{"formula": "isolated neutral I–Tl atom pair", "case": "lowest-energy state found, with respect to the isolated atoms", "xc": "scalar-relativistic MP2", "remark": "not checked against measurements; lacks spin-orbit coupling, which matters here", "pair potential V(r) at r = 2 Å [eV]": 3.545, "pair potential V(r) at r = 2.2 Å [eV]": -0.573, "pair potential V(r) at r = 2.4 Å [eV]": -2.519}